Calculated properties

| Formula | Symmetry | Case | Functional | Result |
|---|---|---|---|---|
| ScCdInO4 | R3m | +1.6% biaxial strain in the (0001) plane | PBEsol | lattice parameter a 3.510 Å; c-axis length 27.48 Å; ρ 5.711 g/cm^3; average nearest-neighbor distance 2.120 Å; minimum first-shell distance around In 2.246 Å; d_max from In to its first coordination shell 2.260 Å |
| rubidium hexachloroplumbate(IV) | Fm-3m | - | r2SCAN | Poisson's ratio from the Hill-averaged bulk and shear moduli 0.285; longitudinal acoustic velocity (polycrystalline average) 2.581 km/s; transverse wave speed c_T in a polycrystalline solid 1.416 km/s; elastic Debye temperature θ_D 151.1 K |
| Li4RbCsCl6 | C2/m | +1% biaxial strain in the (001) plane, other dimensions held | HSE06@PBE | calculated band gap E_g 6.35 eV |
| NaLaOS | P4/nmm | - | PBE | Voigt–Reuss–Hill shear modulus 25.55 GPa; polycrystalline Young's modulus (Hill) 66.74 GPa; c11 120.5 GPa; c12 30.01 GPa; c13 32.94 GPa |
| TlBi | P4/mmm | - | PBE | calculated band gap E_g 0.00 eV |
| WTi | P3m1 | - | PBE | near-Fermi-level density of states (DOS, window half-width ≈ 0.2 eV) 1.336 states/eV per atom |
| Ga2In2N3As | Pm | - | PBE | wavenumber of the lowest-lying optical phonon at the Brillouin zone centre (negative if imaginary) 71.08 cm-1 |
| Ti4C3N | Pm-3m | on the lattice of Zr4C3N | PBEsol | near-Fermi-level density of states (DOS, window half-width ≈ 0.2 eV) 0.292 states/eV per atom |